First-principles data

We ran binary-encounter-Bethe (BEB) theory on Hartree-Fock orbitals with an ωB97M-V threshold on gaseous Zn(dmp)2 (name: bis(3-dimethylaminopropyl)zinc) (remark: not checked against measurements) and found that its electron energy at the ionization cross section maximum is 78 eV.
We ran rev-vdW-DF2 with HSE06 band edges on Nb on Al's site in InAl3As4 (P-43m) (an ordered alloy, with the pure elements as reservoirs) (remark: not checked against measurements) and found that its E_form (E_F at midgap) is 2.54 eV and its lowest-formation-energy charge state at midgap is 0.00 e.
When Si on As's site next to a vacancy of As in zinc-blende GaAs (F-43m) (net spin 1 μB at charge -1 and 0 μB at charge -2, in a metastable form at charge -1) is calculated with r2SCAN (remark: one charge is never the lowest (negative U); the pair isn't bound at some charges; such energies were too low in their lab check), the vertical optical ionization energy, electron to the conduction band, initial charge state -2 is 0.63 eV and the vertical emission energy for radiative hole capture at charge state -2 is 0.33 eV.
We ran LAK with a full core hole on r2SCAN geometries on an O atom (neighbours Ga at 1.90 Å (which has 4 O), Ga at 1.93 Å (4 O), Zn at 2.04 Å (4 O), In at 2.33 Å (5 O); 3.16 Å from the defect) at an O vacancy (charge 0; the missing O was bonded to 2 In and 2 Zn; nearest metals In at 1.5 Å, Zn at 1.8 Å, Zn at 2.2 Å, Ga at 3.0 Å and In at 3.1 Å) in amorphous oxide with a metal composition of In:Ga:Zn = 1:1:4 (spectral broadening 1 eV, measured ZnO peak used as the energy calibration standard) (remark: not checked against measurements; a learned potential made the glass) and found that its O K-edge absorption intensity at the top of peak 1 of 2 (as a cross section) is 1.14 Mb and its cross section at the 2nd of 2 maxima in the O K-edge NEXAFS is 0.84 Mb.
We ran r2SCAN on the Mg_Al–H_i pair in wurtzite aluminum nitride (spin-polarized, total moment 1 μB at charge state -1 and 0 μB at charge state -2) (remark: one charge is never the lowest (negative U); the pair isn't bound at some charges; such values missed their lab check) and found that its full width at half maximum of the emission band at 0 K for electron capture at charge -1 is 0.79 eV and its FWHM at 0 K of the luminescence from hole capture by a centre of charge -2 is 0.60 eV.
When the P_Si–V_Si pair in β-silicon carbide (charge-state-specific ground-state geometry) is calculated with DD-r2SCAN (remark: the spin is unsure; not checked against measurements), the lowest eigenvalue of the elastic dipole tensor in charge state 0 (positive for lattice expansion) is -1.4 eV, the intermediate eigenvalue of the elastic dipole tensor in charge state 0 (positive for lattice expansion) is -0.6 eV and the P_1 in the 0 charge state (elastic dipole principal values ordered P_1 ≥ P_2 ≥ P_3, positive for dilatation of the crystal) is 1.4 eV.
When the Pt_Ti defect in rutile titania (charge +2, spin 1, about C1 symmetry, nucleus: Pt with 6 O at 1.91 to 1.97 Å, part of the defect, 1.91 Å from the atom with the most spin) is calculated with HSE06 (remark: transition-metal guests' couplings missed their lab check; the orbital term is left out, and may be large), the b(¹⁹⁵Pt) (A_∥ = a_iso + 2b) is 60.1 MHz.
We ran HISS on a Si dangling bond (backed by two Si and one O) near the interface of SiO2 on Si(001) (model 3) (0.7 Å into the Si from interface 2, total charge 0, reaction: Si-H + H′2 → Si-H′ + HH′) (remark: one path at one site in one model; the products have a lower arrangement; the same calculation in HSE06 missed its lab check) and found that its FS energy vs. lone neutral passivated center and H2(g) is 0.85 eV.
When the W_Ge defect in diamond-cubic germanium (Fd-3m, cubic) (at the measured lattice, charge 0, spin 1, about Td symmetry, nucleus: Ge with 4 Ge at 2.45 Å, 4.03 Å from the atom with the most spin, mean of 12 alike) is calculated with DD-PBE0 on HSE06 geometries (remark: the isotropic part lacks core polarization), the isotropic component of the germanium-73 hyperfine tensor is -8.13 MHz and the anisotropic ⁷³Ge hyperfine coupling constant b (A∥ = a + 2b) is -0.43 MHz.
We ran r2SCAN on the Ti_Hf–H_i pair in monoclinic hafnia (total spin moment of 0 μB in the -1 charge state and 1 μB in the -2 charge state, with a metastable structure in the -1 charge state) (remark: one charge is never the lowest (negative U); the pair isn't bound at some charges; the host also self-traps holes; such values missed their lab check) and found that its FWHM at 0 K of the luminescence from hole capture by a centre of charge -2 is 0.53 eV.
We ran BEEF-vdW on rescaled rev-vdW-DF2 geometries on Mo/Si-terminated tetragonal MoSi2(110) with one Si atom 2.3 Å below the surface replaced by I (remark: the same calculation in rev-vdW-DF2 missed its lab check on pure metals) and found that its formation energy of substitutional I on the Si site relative to HI(g) − 1/2 H2(g) and Si(s) is 4.40 eV and its E_segr from a like site at 4.5 Å depth to this site (negative if exothermic) is -0.38 eV.
We ran ωB97X-D3(BJ) on gas-phase ligand exchange between SiH2I2 and BCl3 to form SiHClI2 and BHCl2 and found that its entropy of reaction at 298 K and 1 bar is 14.7 J/(mol K) and its ΔZPE_rxn is 2.2 kJ mol⁻¹.
When the reaction Si-O + HF → Si-F + H-O of one molecule with one Si-O bond in non-crystalline CaMgSi2O6 (single site chosen for a low-energy product: bond length 1.91 Å, Si under attack bound to 5 O, departing O bound to 2 Si and 1 Mg with angles of 93° and 138° to that bond) is calculated with r2SCAN+rVV10 (remark: a learned potential made the glass; other bonds change too; the molecule splits at another bond first), the zero-point vibrational energy correction to the reaction energy (isolated molecule and bare glass as reactants) is 0.06 eV.
When a Zn atom (bonded to 4 O; 3.72 Å from the defect) at an O vacancy holding two H (charge +2; as one H on metal and a hydroxyl; the missing O was bonded to 3 Ga; nearest metals Ga at 1.8 Å, Ga at 2.0 Å, Ga at 2.2 Å, Ga at 3.1 Å and Zn at 3.6 Å) in amorphous gallium-zinc oxide (5:1 Ga:Zn) is calculated with LAK on r2SCAN geometries (remark: such values missed their lab check; a learned potential made the glass), the C_Q(⁶⁷Zn) is 35.4 MHz.
We ran LC-ωPBE-D3(BJ)/SMD//B3LYP-D4 on Zr-O bond breaking by HF2⁻(aq) in ZrO2 modeled as a Zr(OH)3-OZr(OH)3 cluster (with 3 extra explicit water molecules and 1 M etchant, route where the new group first attaches to the metal) (remark: this method missed its lab check; includes the metal's uptake of water; the metal may hold too few waters; forms with a further bridge, which can be much lower, were left out) and found that its G_rel of the product complex (25 °C, reference: infinitely separated reactants) is -130.4 kJ mol⁻¹.
When a bilayer of ZrSSe (S-Zr-Se from the bottom) on GaSe sliding from AbbA BcA to AbbA CaB stacking (sites labeled bottom to top, uppercase for anions and lowercase for cations, strained to the same lattice parameter) is calculated with HSE06-D3(BJ) on r2SCAN+rVV10 geometries (remark: not checked against measurements), the change in the electrostatic potential jump, upper minus lower vacuum is 23.4 mV and the switchable out-of-plane polarization P_2D (half the absolute change in dipole per area) is 0.103 pC/m.